Computed values

When a Zn atom (bonded to 4 O; 3.80 Å from the defect) at interstitial H (charge -1; as a hydroxyl; nearest metals Zn at 2.2 Å, Zn at 2.4 Å, Ga at 2.4 Å, Zn at 2.7 Å and Zn at 2.8 Å) in amorphous 1:3:6 indium-gallium-zinc oxide is calculated with r²SCAN (remark: such values missed their lab check; a learned potential made the glass; metals trap two of the electrons, and in HSE06 such forms are almost never as stable as charge +1; includes a lasting rearrangement of the glass), the quadrupole coupling C_Q of ⁶⁷Zn is 27.2 MHz and the field-gradient asymmetry η is 0.49.

We ran r²SCAN on Pca2₁ Hf0.5Zr0.5O2 ((101) thin film, in-plane biaxial strain -2%, one Hf16Zr16O64 quasirandom supercell, homogeneous ferroelectric switching along the Pbcm path in which O²⁻ penetrates the cation planes) (remark: the same calculation in r2SCAN+rVV10 missed its lab check; real films switch at far lower fields) and found that its intrinsic coercive field from the path's steepest slope (forward) is 14.9 MV/cm and its intrinsic coercive field from the path's steepest slope (backward) is 15.0 MV/cm.

We ran ωB97M-V/SMD//B3LYP-D4 on the aqueous-phase reaction between H2O2 and Si(OH)2(NHSiH3)2 forming SiH3(NH2) and Si(OH)2(OOH)(NHSiH3) (purely implicit solvation in pure water, undissociated molecules at 1 M) (remark: checked against only a few measurements) and found that its Gibbs energy of reaction at 25 °C is -13.9 kJ/mol and its electronic energy of reaction is -10.5 kJ/mol.

When an O atom (bonded to 1 In, 1 Ga and 1 Zn; 3.01 Å from the defect) at an O vacancy holding one H (charge -1; as H on metal; the missing O was bonded to 3 Ga and 1 Zn; nearest metals Ga at 1.5 Å, Ga at 1.8 Å, Zn at 2.2 Å, Ga at 2.4 Å and Zn at 3.4 Å) in amorphous 1:4:1 indium-gallium-zinc oxide is calculated with r²SCAN (remark: not checked against measurements; a learned potential made the glass; it may ionize in a larger cell; metals trap two of the electrons, and in HSE06 such forms are almost never as stable as charge +1; without the cell's charged background, about 0.2 eV higher per unit of positive charge; with the core hole its sign may differ), the initial-state O 1s binding-energy shift (relative to its element's mean in the defect-free film) is -0.31 eV and the initial-state O 1s binding-energy shift (relative to the same atom without the defect) is -0.38 eV.

When Sn_{Si}–Cu_{i} in low quartz (silica) (charge +2, spin 1/2, about C1 symmetry, nucleus: Cu with 4 O at 1.87 to 2.22 Å, part of the defect and with the most spin) is calculated with r2SCAN on HSE06 geometries (remark: transition-metal guests' couplings missed their lab check; much of the isotropic part may be the PAW potential's error; the orbital term is left out, and may be large), the isotropic ⁶³Cu hyperfine coupling a is 77.9 MHz.

We ran HSE06 on r2SCAN geometries on a Zn atom (bonded to 6 O; to 5 O without the defect; 2.33 Å from the defect) at interstitial H (charge -1; as a hydroxyl; nearest metals Zn at 2.3 Å, Zn at 2.4 Å, Zn at 2.6 Å, Ga at 2.8 Å and Ga at 3.5 Å) in amorphous In-Ga-Zn oxide (In:Ga:Zn = 1:2:1) (remark: such values missed their lab check; a learned potential made the glass; metals trap two of the electrons, and in HSE06 such forms are almost never as stable as charge +1; includes a lasting rearrangement of the glass) and found that its quadrupole coupling C_Q of ⁶⁷Zn is -16.7 MHz.

When a free-standing (111) slab, 0.68 nm thick, of cubic platinum (space group Fm-3m, cubic) (slab of 3 atomic layers, ordered N adlayer (7.5 atoms/nm²) on the top surface, 300 K, transport along [10-1]) is calculated with r2SCAN on rescaled PBEsol geometries (remark: not checked against measurements), the ballistic conductance per width is 7.97 G₀/nm, the ballistic conductance per cross-sectional area is 0.904 ×10¹⁵ S/m², the ratio to the bulk's ballistic conductance per area is 0.445, the ratio to the bulk's conductivity (at the same constant relaxation time) is 0.282 and the ratio to the clean film's ballistic conductance (along the same crystal direction) is 0.502.

We ran r2SCAN+rVV10 on the (0001) surface of α (corundum, R-3c) Ga2O3 (Δμ_H2O = -1.0 eV relative to a free H2O molecule at 0 K, lowest-energy termination found) (remark: not checked against measurements) and found that its water coverage is 9.3 H2O per nm².